{"compound": "cobalt disilicide (CoSi2)", "space_group": "Fm-3m", "system": "Sb_i migration", "method": "r²SCAN", "m_Sb at the TS [Bohr magnetons]": 0, "defect relaxation volume in the saddle-point configuration [Å³]": 26.9, "nearest antimony-cobalt distance at the transition state [Å]": 2.38, "nearest antimony-silicon distance at the transition state [Å]": 2.75}